First-principles data

formula; space group; system; method; result
Cd2Sn2AsSb3; C2; -; DFT-PBEsol; lowest optical phonon frequency at Γ (imaginary shown as negative) 32.28 cm⁻¹
tetragonal YOF; P4/nmm; on the lattice of PuOF; DFT-PBEsol; lowest optical phonon frequency at Γ (imaginary shown as negative) 33.03 cm⁻¹
Pt6Zn3Al2Ga intermetallic; Cmmm; -; PET-OMat-S (machine-learned potential); lowest optical phonon frequency at Γ (imaginary shown as negative) 49.35 cm⁻¹
Hf2CdC (hafnium cadmium carbide); Cmcm; -; PET-OMAD-S (machine-learned potential); lowest optical phonon frequency at Γ (imaginary shown as negative) 57.82 cm⁻¹
LaY4; Cmmm; -; PET-OMat-S (machine-learned potential); lowest optical phonon frequency at Γ (imaginary shown as negative) 39.24 cm⁻¹
Co4Cu3Pd; P-6m2; -; MACE-MPA-0 (machine-learned potential); lowest optical phonon frequency at Γ (imaginary shown as negative) 94.78 cm⁻¹
Si2CO6; C222; -; MACE-MPA-0 (machine-learned potential); lowest optical phonon frequency at Γ (imaginary shown as negative) -158.4 cm⁻¹
KMgIrCl6 (potassium magnesium iridium chloride); P312; -; DFT-PBEsol; "lowest optical phonon frequency at Γ (imaginary shown as negative) 69.01 cm⁻¹; average high-frequency dielectric constant 3.125; photon energy at which the absorption coefficient reaches 10 μm⁻¹ 4.049 eV; power reflection coefficient at 589 nm 12.58 %; index of refraction at 589 nm 2.099; extinction coefficient k at 589 nm 0.007"
Sn2HfO4 (tin hafnium oxide); P42/mbc; -; DFT-PBEsol; "lowest optical phonon frequency at Γ (imaginary shown as negative) 42.62 cm⁻¹; average high-frequency dielectric constant 5.507; mean long-wavelength refractive index 2.347"
Ga2PAs; P3m1; -; DFT-PBEsol; lowest optical phonon frequency at Γ (imaginary shown as negative) 50.50 cm⁻¹
MgSnN2 (magnesium tin nitride); Cm; -; DFT-PBEsol; lowest optical phonon frequency at Γ (imaginary shown as negative) 101.2 cm⁻¹
In2Ga3P4Sb; R3m; -; BEEF-vdW; lowest optical phonon frequency at Γ (imaginary shown as negative) 25.44 cm⁻¹
CaLa2SiO6; R-3; -; MACE-MPA-0 (machine-learned potential); lowest optical phonon frequency at Γ (imaginary shown as negative) 89.79 cm⁻¹
HfMoFe intermetallic; Imma; -; SevenNet-0 (machine-learned potential); lowest optical phonon frequency at Γ (imaginary shown as negative) 79.15 cm⁻¹
FeB2 (iron boride); P6/mmm; at the lattice parameters of TaB2; DFT-PBEsol; lowest optical phonon frequency at Γ (imaginary shown as negative) 219.7 cm⁻¹
RbScTe2; R-3m; -; DFT (LDA); lowest optical phonon frequency at Γ (imaginary shown as negative) 77.58 cm⁻¹
C20H20AsF6O4S12; P-1; at 4 GPa; r²SCAN+D3(BJ); lowest optical phonon frequency at Γ (imaginary shown as negative) 48.29 cm⁻¹
CO2; P42/mnm; at 1.5 GPa; rVV10; lowest optical phonon frequency at Γ (imaginary shown as negative) 122.0 cm⁻¹
Y2InGa2Sb5 (yttrium indium gallium antimonide); I4mm; -; MACE-MPA-0 (machine-learned potential); lowest optical phonon frequency at Γ (imaginary shown as negative) -38.14 cm⁻¹
Pt2Ga; P63/mmc; -; DFT-PBEsol; lowest optical phonon frequency at Γ (imaginary shown as negative) 37.56 cm⁻¹
MgPd2Ag; Fm-3m; -; EAM (force field); lowest optical phonon frequency at Γ (imaginary shown as negative) 123.1 cm⁻¹
RbMg4Sb3 (rubidium magnesium antimonide); P4/mmm; -; DFT-PBEsol; lowest optical phonon frequency at Γ (imaginary shown as negative) 42.31 cm⁻¹
Cs2TeCl4Br2; I4/mmm; -; optB88-vdW; lowest optical phonon frequency at Γ (imaginary shown as negative) 37.74 cm⁻¹
IrAgCu2Al4; P3m1; -; MACE-MPA-0 (machine-learned potential); lowest optical phonon frequency at Γ (imaginary shown as negative) 59.39 cm⁻¹